Calculated properties

| Formula | System | Theory | Remark | C_Q(¹⁷O) [MHz] |
|---|---|---|---|---|
| amorphous InGaZnO4 (cooled at 270 K/ps) | O atom (bonded to 3 In and 1 Zn at 2.06 to 2.19 Å), defect-free, quenched sample 3 | LAK on r2SCAN geometries | such values missed their lab check; a learned potential made the glass | 3.01 |